First-principles data

| Formula | System | Theory | Remark | +2/0 trap level above the valence band edge of 4H-SiC [eV] | +1/0 trap level above the valence band edge of 4H-SiC [eV] |
|---|---|---|---|---|---|
| oxygen vacancy close to the interface between SiO₂ and the polar faces of 4H-SiC (model 3) | 0.8 Å inside the amorphous SiO₂ layer from interface 1, which it forms with the Si face ((0001)) of 4H-SiC | TASK | one site in one model; one charge is only metastable; the same calculation in HSE06 missed its lab check | -0.56 | -1.35 |